First-principles data

Formula, Case, Method, Remark, Energy of formation for net charge +3 with the electron chemical potential at the VBM [eV], Energy of formation for net charge +2 with the electron chemical potential at the VBM [eV], Energy of formation for net charge +1 with the electron chemical potential at the VBM [eV], Energy of formation for net charge 0 with the electron chemical potential at the VBM [eV], Energy of formation for net charge -1 with the electron chemical potential at the VBM [eV]
scheelite-type DyNbO4, "nitrogen on the oxygen site, in the growth that favours it most", r2SCAN with HSE06 band edges, further charges may be stable, -2.63, -0.98, 0.81, 2.68, 4.56